DFT results

- cubic Ce1 Th3 (No. 221): PBE magnetic moment 0.00 μB/atom
- Ba6Ta2O11 (Cm): r2SCAN magnetic moment 0.00 μB/atom
- CsZnScTe3 (Cmcm): r²SCAN+rVV10 magnetic moment 0.00 μB/atom
- triclinic C1 N2 O4 Pr2 Si1 (No. 2): r2SCAN (remark: 4f moments left out) magnetic moment 0.00 μB/atom
- hcp elemental lead: PBE magnetic moment 0.00 μB/atom
- SnGeO3 (P-31c): HSE06+D3 magnetic moment 0.00 μB/atom
- trigonal Cu1 Sb2 Se4 (No. 156): PBE magnetic moment 0.00 μB/atom
- wurtzite zinc telluride (No. 186): HSE06+D3 magnetic moment 0.00 μB/atom
- orthorhombic O6 Sb1 Sn1 Y1 (No. 33): r2SCAN magnetic moment 0.00 μB/atom
- orthorhombic Pd3 Pt1 Se1 (No. 63): r2SCAN magnetic moment 0.00 μB/atom
- rhombohedral As1 Nd1 O1 Zn1 (No. 166): PBEsol (remark: 4f moments left out) magnetic moment 0.00 μB/atom
- B19 TiPt (Pmma): r²SCAN+rVV10 magnetic moment 0.00 μB/atom
- orthorhombic aluminum orthoarsenate (No. 63): r2SCAN magnetic moment 0.00 μB/atom
- β-CsBiS2: r²SCAN+rVV10 magnetic moment 0.00 μB/atom
- sulvanite-type Cu3TaS4 (P-43m): r²SCAN+rVV10 magnetic moment 0.00 μB/atom
- cubic Al4 Nb4 Ni7 (No. 215): r2SCAN magnetic moment 0.00 μB/atom